Q: What does r2SCAN give for tetragonal Ti3V5C3 [P4/mmm]?
A: The density is 5.47 g/cm³, the energy above competing phases is 21 meV/atom, the cohesive energy is 6.03 eV/atom and the states at Fermi level is 0.48 per eV per atom.

Experimentally, SiC (zinc blende, F-43m) has a cohesive energy of 1185 kJ/mol. Experimentally, SiC (α (6H), P63mc) has a density of 3.2 g/cm³.
Task: estimate the r2SCAN result for 36H-SiC.
Answer: density 3.22 g/cm³, energy above competing phases -300 meV/atom and cohesive energy 6.44 eV/atom

Q: What does r2SCAN give for rhombohedral CaTa4N3 [R-3m]?
A: The density is 12.52 g/cm³, the energy above competing phases is 46 meV/atom, the cohesive energy is 7.14 eV/atom and the states at Fermi level is 0.33 per eV per atom.

Task: estimate the r2SCAN result for trigonal Ti3Ta5C4 [P3m1] (spin-restricted).
Answer: density 11.18 g/cm³, cohesive energy 7.72 eV/atom and states at Fermi level 0.59 per eV per atom